Calculated properties

compound, system, theory, remark, quadrupole coupling C_Q of ¹⁷O [MHz]
"InGaZnO4 (amorphous, low density, 5.53 g/cm³)", "O atom (bonded to 1 Ga and 2 Zn; 3.25 Å from the defect) at an O vacancy holding one H (charge -1; as H on metal; the missing O was bonded to 1 In and 2 Ga; nearest metals Ga at 1.6 Å, In at 2.1 Å, Ga at 2.5 Å, Zn at 3.4 Å and In at 3.5 Å)", LAK on r2SCAN geometries, "such values missed their lab check; a learned potential made the glass; metals trap two of the electrons, and in HSE06 such forms are almost never as stable as charge +1; includes a lasting rearrangement of the glass", 3.90